Calculated properties

According to DFT-HSE06, Bi2Ca3Ge3O12 (No. 230) has a computed direct band gap of 4.06 eV, a density of 5.74 g/cm3 and an energy above the lowest-energy combination of other phases of 50 meV atom⁻¹.
According to DFT-HSE06, aluminate sodalite Al6Sr4O12S has a computed direct band gap of 4.45 eV and a bandgap calculated with spin–orbit coupling (SOC) of 4.44 eV.
At the DFT-HSE06 level, CaCd2Sb2 (P-3m1) shows a computed direct band gap of 0.79 eV, a bandgap calculated with spin–orbit coupling (SOC) of 0.49 eV, a density of 5.82 g/cm3 and an energy above the lowest-energy combination of other phases of -61 meV atom⁻¹.
At the DFT-HSE06 level, pyrochlore Ta2Ca2O7 shows a computed direct band gap of 3.79 eV and a bandgap calculated with spin–orbit coupling (SOC) of 3.74 eV.
According to DFT-HSE06, GaNaSi2O6 clinopyroxene has a computed direct band gap of 6.63 eV.
At the DFT-HSE06 level, In5La3O12 (No. 230) shows a computed direct band gap of 3.67 eV.
According to DFT-r2SCAN, red bronze Mo3KO9 (No. 12) has a computed direct band gap of 0.77 eV and a bandgap calculated with spin–orbit coupling (SOC) of 0.72 eV.
According to HSE06+D3, WBi2O6 (No. 12) has a computed direct band gap of 3.40 eV, a bandgap calculated with spin–orbit coupling (SOC) of 3.09 eV, a density of 9.61 g/cm3 and an energy above the lowest-energy combination of other phases of 22 meV atom⁻¹. When WBi2O6 (Pca21) is measured, the density is 9.5 g/cm³.